First-principles data

Within PBEsol (partly with r²SCAN force constants) + T-matrix and Boltzmann transport, Al on Ga's site in beta-Ga2O3 (C2/m) (tetrahedral Ga site, neutral, 1e20 defects/cm³) (remark: the same calculation in r2SCAN missed its lab check; the longest shear waves are probably too slow) is found to have a mean phonon-defect scattering rate from the mass change alone (1 THz) of 0.033 ns⁻¹.
Within HSE06 (partly with r²SCAN force constants) + T-matrix and Boltzmann transport, the point defect Se_C in 4H-carborundum (P63mc, no. 186) (4H polytype, hexagonal (h) C site, charge +2, no free-carrier scattering, 1e20 defects/cm³) (remark: the same calculation in r2SCAN missed its lab check on dopants that give free carriers) is found to have a mean phonon-defect scattering rate from the mass change alone (2 THz) of 0.47 ns⁻¹, a mean phonon-defect scattering rate from the mass change alone (3 THz) of 3.1 ns⁻¹, a mean phonon-defect scattering rate from the mass change alone (4 THz) of 15 ns⁻¹, a mean phonon-defect scattering rate from the mass change alone (6 THz) of 240 ns⁻¹, a mean phonon-defect scattering rate from the mass change alone (8 THz) of 110 ns⁻¹ and a mean phonon-defect scattering rate from the mass change alone (12 THz) of 64 ns⁻¹.